Computed values

According to r2SCAN+U, NiVF6 (P-1) has a VB1–VB2 splitting in the spin channel of the VBM of 1.33 eV.
At the r2SCAN+U level, MnPtSnO6 (P42nm) shows a VB1–VB2 splitting in the spin channel of the VBM of 0.00 eV.
According to r2SCAN+U, BaYFe2O5 (Pmma) has a VB1–VB2 splitting in the spin channel of the VBM of 0.00 eV.
According to r2SCAN+U, CoFe2(AsO4)2(OH)2·4H2O (P21/c) has a VB1–VB2 splitting in the spin channel of the VBM of 0.00 eV and a ΔE to VB top of opposite spin of 0.28 eV.
According to DFT (r2SCAN), Li4GdTcO6 (C2) has a VB1–VB2 splitting in the spin channel of the VBM of 0.01 eV.
According to r2SCAN+rVV10, Ba2Bi (P4/nmm) has a VB1–VB2 splitting in the spin channel of the VBM of 0.00 eV.
At the r2SCAN+U+rVV10 level, Mn3In4Cl10 (I4/mmm) shows a VB1–VB2 splitting in the spin channel of the VBM of 0.00 eV.
According to r2SCAN+U, monoclinic cerium tantalate (P21/c) has a VB1–VB2 splitting in the spin channel of the VBM of 0.00 eV and a ΔE to VB top of opposite spin of 2.91 eV.
At the DFT (r2SCAN) level, Cu3ScO6 (Cmmm) shows a VB1–VB2 splitting in the spin channel of the VBM of 0.23 eV.
According to r2SCAN+rVV10, Rb2PbUSe4 (P2/m) has a VB1–VB2 splitting in the spin channel of the VBM of 0.29 eV.
At the DFT (r2SCAN) level, K2MgNp3O12 (C2/m) shows a VB1–VB2 splitting in the spin channel of the VBM of 0.56 eV and a ΔE to VB top of opposite spin of 0.45 eV.
According to r2SCAN+U+rVV10, Rb2NiCl5 (I4mm) has a VB1–VB2 splitting in the spin channel of the VBM of 0.07 eV and a ΔE to VB top of opposite spin of 0.18 eV.
According to r2SCAN+U, rubidium tetrafluoromanganate(II) (I4/mmm) has a VB1–VB2 splitting in the spin channel of the VBM of 0.22 eV.
According to r2SCAN+U, FeCr(PO4)2 (P21/m) has a VB1–VB2 splitting in the spin channel of the VBM of 0.00 eV.
According to r2SCAN+rVV10, Tl2BaPuBr8 (P2/m) has a VB1–VB2 splitting in the spin channel of the VBM of 0.00 eV.
According to r2SCAN+rVV10, Rb2NaEuBr6 (Fm-3m) has a VB1–VB2 splitting in the spin channel of the VBM of 0.00 eV.
At the r2SCAN+U+rVV10 level, TlPbCrCl6 (P312) shows a VB1–VB2 splitting in the spin channel of the VBM of 0.15 eV.
According to r2SCAN+rVV10, Rb4Ce3DyS8 (R-3m) has a VB1–VB2 splitting in the spin channel of the VBM of 0.00 eV and a ΔE to VB top of opposite spin of 0.03 eV.
At the r2SCAN+U level, Na2GaVF8 (Cmmm) shows a VB1–VB2 splitting in the spin channel of the VBM of 0.66 eV.
At the r2SCAN+U level, cubic CsFeO2 shows a VB1–VB2 splitting in the spin channel of the VBM of 0.00 eV.
At the r2SCAN+rVV10 level, Bi2MgMnSe4Br2 (C2/m) shows a VB1–VB2 splitting in the spin channel of the VBM of 0.16 eV.
According to r2SCAN+rVV10, Cs4AcO4 (C2/m) has a VB1–VB2 splitting in the spin channel of the VBM of 0.00 eV.
According to DFT (r2SCAN), CmSeCl (Pnma) has a VB1–VB2 splitting in the spin channel of the VBM of 0.17 eV.
At the r2SCAN+U level, ZnCoTeO6 (P-31c) shows a VB1–VB2 splitting in the spin channel of the VBM of 0.00 eV.